First-principles data

Mn3Pd5Sn2 [R-3m, #166], elements: metals / r2SCAN meta-GGA / energy cost of the most favourable interchange of two atoms of different species: 0.34 eV
W2B (001) surface [I4/mcm, #140] / PET-MAD, on structures that it relaxed and DFT didn't (remark: on the W side of (001), C next to B and W, O to W) / activation energy for CO* dissociation (ML potential energies and geometries): 0.34 eV / transition-state energy E_TS for dissociative adsorption of CO (ML force field for both relaxation and energies): -2.25 eV / MLIP energy of adjacent coadsorbed CO fragments (MLIP-relaxed structures): -4.82 eV
CaHfN2 [R-3m, #166] / r2SCAN meta-GGA / volumetric mass density: 7.89 g/cm³ / formation energy ΔE_cp relative to the most competing phases: -187 meV atom⁻¹ / cohesive energy (E_coh): 6.35 eV per atom
LiTa5Ru6 [Immm, #71] / r2SCAN meta-GGA / cell volume per atom: 15.2 Å^3/atom
InAlO2 [R-3m, #166] / HSE06 hybrid DFT / calculated band gap E_g: 0.00 eV
Bi3ScNb12O36 [Cm, #8] / r2SCANh / formation energy per atom: -2.72 eV per atom
Cu2Sb-type Mn2Sb / r2SCAN meta-GGA (remark: the magnetic order is undecided) / maximum local magnetic moment: 4.25 μB / J_s: 0.18 T / unsigned degree of spin polarisation at E_F: 49 % / energy gain of the FM state over the most stable alternative spin configuration: -71 meV per magnetic atom [experimental value: ordered moment = 3.9 μB (for Mn, site II, neutron diffraction), saturation magnetisation = 0.29 T (293 K)]
Fe2Pt (112) surface [I41/amd, #141] / r2SCAN meta-GGA / γ_surf: 2.13 J/m^2
SrCaLaBiO6 [Pc, #7] / r2SCAN meta-GGA / high-frequency dielectric constant: 4.17 / lowest optical phonon frequency at Γ: 69 cm^-1 / highest optical phonon frequency for q → 0 including the nonanalytic term: 617 cm^-1
Ag3VO4 [C2/c] / DD-r2SCANH with spin-orbit coupling / calculated band gap E_g: 2.32 eV
Ta4Ru (121) surface [I4/m, #87] / r2SCAN+rVV10 / E_vac − E_F: 4.74 eV
Sc8OsAu2 [C2/m, #12] / r2SCAN meta-GGA / volumetric mass density: 6.74 g/cm³ / formation energy ΔE_cp relative to the most competing phases: -14 meV atom⁻¹ / cohesive energy (E_coh): 4.81 eV per atom / total DOS at the Fermi energy: 0.17 per eV per atom